Within r2SCAN, NaCsN4 (I4_1/amd) is found to have an absorption of a small sphere in water (400 to 700 nm) of 1.7 μm²/μm³ and an absorption of a small sphere in water (700 to 1350 nm) of 50 μm²/μm³. Within r2SCAN, CuZrHf4 (P4/mmm) is found to have an absorption of a small sphere in water (400 to 700 nm) of 17 μm²/μm³ and an absorption of a small sphere in water (700 to 1350 nm) of 4.5 μm²/μm³. ZnNi6P (R-3m) was studied in r2SCAN, where its absorption of a small sphere in water (400 to 700 nm) equals 18 μm²/μm³ and its absorption of a small sphere in water (700 to 1350 nm) equals 5.6 μm²/μm³. Within r2SCAN, PrPdSn (P-62m) is found to have an absorption of a small sphere in water (400 to 700 nm) of 12 μm²/μm³ and an absorption of a small sphere in water (700 to 1350 nm) of 3.8 μm²/μm³. Within r2SCAN, PdTc3 (P6_3/mmc) is found to have an absorption of a small sphere in water (400 to 700 nm) of 5.6 μm²/μm³ and an absorption of a small sphere in water (700 to 1350 nm) of 2.5 μm²/μm³. Y2AuSi3 (Fmmm) was studied in r2SCAN, where its absorption of a small sphere in water (400 to 700 nm) equals 13 μm²/μm³ and its absorption of a small sphere in water (700 to 1350 nm) equals 5.2 μm²/μm³. Within r2SCAN, GaMnFe2 (I4/mmm) is found to have an absorption of a small sphere in water (400 to 700 nm) of 13 μm²/μm³ and an absorption of a small sphere in water (700 to 1350 nm) of 4.3 μm²/μm³. ZnNi2CoN (P4/mmm) was studied in r2SCAN, where its absorption of a small sphere in water (400 to 700 nm) equals 16 μm²/μm³ and its absorption of a small sphere in water (700 to 1350 nm) equals 6.4 μm²/μm³. Within r2SCAN, RuHoB2 (Pnma) is found to have an absorption of a small sphere in water (400 to 700 nm) of 13 μm²/μm³ and an absorption of a small sphere in water (700 to 1350 nm) of 4.5 μm²/μm³. ZnCu2Ti (P4/mmm) was studied in r2SCAN, where its absorption of a small sphere in water (400 to 700 nm) equals 20 μm²/μm³ and its absorption of a small sphere in water (700 to 1350 nm) equals 5.8 μm²/μm³. Within r2SCAN, Zn8Mg3Ca (R3m) is found to have an absorption of a small sphere in water (400 to 700 nm) of 8.2 μm²/μm³ and an absorption of a small sphere in water (700 to 1350 nm) of 2.5 μm²/μm³. Within r2SCAN, Pd5Sc6Ge (Immm) is found to have an absorption of a small sphere in water (400 to 700 nm) of 26 μm²/μm³ and an absorption of a small sphere in water (700 to 1350 nm) of 7.7 μm²/μm³. RhNi2Ta (Amm2) was studied in r2SCAN, where its absorption of a small sphere in water (400 to 700 nm) equals 7.9 μm²/μm³ and its absorption of a small sphere in water (700 to 1350 nm) equals 2.4 μm²/μm³. AlPdY4 (F-43m) was studied in r2SCAN, where its absorption of a small sphere in water (400 to 700 nm) equals 19 μm²/μm³ and its absorption of a small sphere in water (700 to 1350 nm) equals 5.6 μm²/μm³. In6NiMgSr2 (P-3m1) was studied in r2SCAN, where its absorption of a small sphere in water (400 to 700 nm) equals 15 μm²/μm³ and its absorption of a small sphere in water (700 to 1350 nm) equals 5.5 μm²/μm³. Nb2ZrHf (Cmm2) was studied in r2SCAN, where its absorption of a small sphere in water (400 to 700 nm) equals 18 μm²/μm³ and its absorption of a small sphere in water (700 to 1350 nm) equals 3.2 μm²/μm³.